DFT results

Cl6 Fe1 Mo1 in P-31c by r2SCAN+U+rVV10 → largest spin moment within a sphere 4.04 μB
Co2 Ga3 Rh1 Zr3 in P-62m by r²SCAN → largest spin moment within a sphere 1.04 μB, mean spin splitting in the top 1 eV of filled states 0.014 eV, mean spin splitting in the bottom 1 eV of empty states 0.006 eV, largest spin polarisation of a current 0.0 %, best other order less best altermagnet 13 meV per magnetic atom
Fe4 Hf3 Nb1 in P4/mmm by r²SCAN → largest spin moment within a sphere 1.51 μB
CrTaTe4 in C2/m by r2SCAN+rVV10 → largest spin moment within a sphere 3.00 μB
Cm₅Nb₂O₁₂ in C2/m by r²SCAN → largest spin moment within a sphere 6.41 μB
Br6 Mg1 Mn2 in C2/m by r2SCAN+U+rVV10 → largest spin moment within a sphere 4.56 μB
RbFeS2 in C2/c by r2SCAN+rVV10 → largest spin moment within a sphere 3.24 μB; vs lab value: ordered moment 1.83 μB (for Fe, moment slightly tilted from chain axis)
Mn1 Pt1 Ru1 Ta1 in Pmmm by r²SCAN → largest spin moment within a sphere 3.63 μB
Cs2 Pu2 S6 Zr1 in C2/m by r2SCAN+rVV10 → largest spin moment within a sphere 4.69 μB
RbTlIrF6 in P-31c by r²SCAN → largest spin moment within a sphere 0.51 μB
O8 Ru1 Ti3 in Immm by r²SCAN → largest spin moment within a sphere 1.08 μB
F6 Rh1 Ti1 in P-1 by r2SCAN+U → largest spin moment within a sphere 0.69 μB
AgPd(CO3)2 in P-1 by r²SCAN → largest spin moment within a sphere 0.60 μB
O12 Os3 Rb2 Ta1 in R-3m by r²SCAN → largest spin moment within a sphere 0.88 μB
At6 Na3 Yb1 in C2 by r2SCAN+rVV10 → largest spin moment within a sphere 0.58 μB
C1 Fe1 Mg1 Ru2 in P4/mmm by r²SCAN → largest spin moment within a sphere 2.49 μB
O4 Sn1 W1 in Cmmm by r²SCAN → largest spin moment within a sphere 0.30 μB
Fe1 P1 Pd5 in P4/mmm by r²SCAN → largest spin moment within a sphere 3.64 μB
F4 Mn1 Tl2 in I4/mmm by r2SCAN+U → largest spin moment within a sphere 4.23 μB
K3RuO4F in I4/mcm by r²SCAN → largest spin moment within a sphere 0.80 μB
Br2 S2 U1 in C2/m by r2SCAN+rVV10 → largest spin moment within a sphere 1.95 μB
SrMn3(CO3)4 in R32 by r2SCAN+U → largest spin moment within a sphere 4.24 μB
F3 Fe1 K1 in Cmmm by r2SCAN+U → largest spin moment within a sphere 3.46 μB; vs lab value: F3 Fe1 K1 (perovskite, Pm-3m): ordered moment 4.4 μB (for Fe, neutron diffraction)
Ba2Mn(PO4)2 in P21/c by r2SCAN+U → largest spin moment within a sphere 4.23 μB, best other order less best altermagnet -2.5 meV per magnetic atom
Ac1 Ce2 Cs3 S6 in C2/m by r2SCAN+rVV10 → largest spin moment within a sphere 1.00 μB
Ba2 Ga1 S5 Ti1 in Cmc2₁ by r2SCAN+rVV10 → largest spin moment within a sphere 0.78 μB, mean spin splitting in the top 1 eV of filled states 0.001 eV, mean spin splitting in the bottom 1 eV of empty states 0.006 eV, best other order less best altermagnet 0.0 meV per magnetic atom
Mn1 Na1 O3 Yb1 in Cmcm by r2SCAN+U → largest spin moment within a sphere 3.71 μB, best other order less best altermagnet -29 meV per magnetic atom
Ag2Bi2NpS6 in C2/m by r2SCAN+rVV10 → largest spin moment within a sphere 2.97 μB
Fe2 O9 Rh1 Sr3 in P-3m1 by r2SCAN+U → largest spin moment within a sphere 3.79 μB
Mn1 Pt1 Rh2 in P4/mmm by r²SCAN → largest spin moment within a sphere 3.88 μB
K2 La1 O4 Pu1 in P2/m by r2SCAN+U → largest spin moment within a sphere 4.43 μB
Fe1 Ge2 La1 Mn1 in I-4m2 by r²SCAN → largest spin moment within a sphere 3.55 μB